PBEsol run on S3 Se1 Te2 Zn6 [No. 156] finished: volume = 22.5 Å^3/atom
EV93 run on CsK2Cu3As2 [R-3m], at 8 GPa finished: calculated direct band gap = 0.638 eV